First-principles data

## Ca2Pd6Si (R-3m), (0001) surface, 5.0 Å film
DFT (PBEsol) results
near-Fermi-level density of states (DOS, window half-width ≈ 0.2 eV): 0.250 states/eV per atom

## Au1 Nb1 Ru1 (Cmcm)
HSE06 hybrid DFT results
near-Fermi-level density of states (DOS, window half-width ≈ 0.2 eV): 0.332 states/eV per atom

## (110)-oriented As3 Sc2 Ti1 surface (I4/mmm), 10.6 Å thick
r2SCAN+rVV10 results
near-Fermi-level density of states (DOS, window half-width ≈ 0.2 eV): 0.393 states/eV per atom

## (100)-oriented Ge2 Mn2 Yb1 surface (I4/mmm), 3.9 Å thick
HISS results
near-Fermi-level density of states (DOS, window half-width ≈ 0.2 eV): 0.292 states/eV per atom
DOS spin polarization near EF: 31.09 %
max. atomic spin moment ms: 3.972 Bohr magnetons

## Al1 N1 Zr3 (Cmcm)
BEEF-vdW results
near-Fermi-level density of states (DOS, window half-width ≈ 0.2 eV): 0.613 states/eV per atom

## (100)-oriented B2 La2 N3 Ni2 Y1 surface (I4/mmm), 3.6 Å thick
HSE06 hybrid DFT results
remark: doubtful
near-Fermi-level density of states (DOS, window half-width ≈ 0.2 eV): 0.344 states/eV per atom

## BaCa2Mg2In2 (R-3m), (11-20) surface, 10.2 Å film
AM05 results
near-Fermi-level density of states (DOS, window half-width ≈ 0.2 eV): 0.639 states/eV per atom

## (100)-oriented Ni1 Rh1 surface (I41/amd), 3.6 Å thick
DFT (PBEsol) results
near-Fermi-level density of states (DOS, window half-width ≈ 0.2 eV): 2.045 states/eV per atom
DOS spin polarization near EF: -27.27 %
max. atomic spin moment ms: 0.687 Bohr magnetons

## vanadium sesquisulfide (R-3c)
DFT-LDA results
near-Fermi-level density of states (DOS, window half-width ≈ 0.2 eV): 0.486 states/eV per atom

## Co2 Ga2 Sr1 (I4/mmm)
DFT-LDA results
near-Fermi-level density of states (DOS, window half-width ≈ 0.2 eV): 0.381 states/eV per atom

## Co3 Ni2 Pt1 (P3m1)
DFT (PBEsol) results
near-Fermi-level density of states (DOS, window half-width ≈ 0.2 eV): 1.075 states/eV per atom
DOS spin polarization near EF: -69.72 %
G_Hill: 118.9 GPa
polycrystalline Young's modulus (Hill): 305.9 GPa
elastic tensor component C11: 441.0 GPa
elastic tensor component C12: 162.5 GPa

## CoPt3Ni2 (C2/m)
MS1 results
near-Fermi-level density of states (DOS, window half-width ≈ 0.2 eV): 0.853 states/eV per atom
DOS spin polarization near EF: -50.51 %
max. atomic spin moment ms: 2.052 Bohr magnetons